ZnSnO3 in non-crystalline form, reaction Zn-O + H2 → Zn-H + H-O of one molecule with one Zn-O bond, at one 2.07 Å bond picked for a low transition state, with the attacked Zn bonded to 4 O, and the leaving O to 3 Zn and 1 Sn at angles of 97°, 111° and 125° to the bond, before the molecule comes by r2SCAN+rVV10 (remark: a learned potential made the glass) → partial charge of the attacked zinc from Bader analysis 1.32 e, net atomic charge of the leaving O from Bader analysis -1.26 e